| crystal | symmetry | case | functional | remark | energy relative to the unstrained cell [meV/atom] |
|---|---|---|---|---|---|
| FeVO₃ | R3c, #161 | (0001) in-plane biaxial strain of -3% | DFT-r2SCAN | doubtful | 20.80 |